{"compound": "Sc2NbPt9", "space_group": "P4/mmm", "method": "HSE06", "average DOS within approximately ±0.4 eV of the Fermi level [states/eV per atom]": 0.296}
{"compound": "V3B2", "space_group": "P4/mbm", "system": "Ni_V defect (12-fold site), doped with 16.7% nickel", "method": "r2SCAN", "lattice constant a [angstrom]": 5.608, "unit-cell parameter c [angstrom]": 3.029, "average of the 12 shortest interatomic distances from the doping site [angstrom]": 2.460, "relative variation of the volume per atom [%]": -2.505}
{"compound": "Bi2O2BrI", "system": "I_Br^{0} defect in a sheet, 24-atom host supercell, chemical potentials taken from the elemental phases", "method": "SOGGA", "remark": "doubtful: it includes the strain energy of another functional's geometry", "ΔE_f [eV]": 0.35}
{"compound": "SrPb2O2Cl2", "space_group": "C2/m", "method": "r2SCAN+rVV10", "lattice constant a [angstrom]": 13.24, "unit-cell edge length b [angstrom]": 3.885, "unit-cell parameter c [angstrom]": 8.109, "density ρ [g/cc]": 6.008, "mean nearest-neighbour distance [angstrom]": 2.469, "average distance from Cl to its 2 nearest neighbors [angstrom]": 2.872}